DFT results

r2SCAN+rVV10 run on rhombohedral Rb₃K₂AuSb₂ in R-3m finished: average Bader volume per Rb atom = 31.6 Å^3, average Bader volume per K atom = 24.3 Å^3, average Bader volume per Au atom = 38.0 Å^3, average Bader volume per Sb atom = 60.0 Å^3
DFT (r2SCAN) run on monoclinic Li₅Si₂As₄ in C2/m finished: average Bader volume per Li atom = 4.0 Å^3, average Bader volume per Si atom = 14.4 Å^3, average Bader volume per As atom = 38.9 Å^3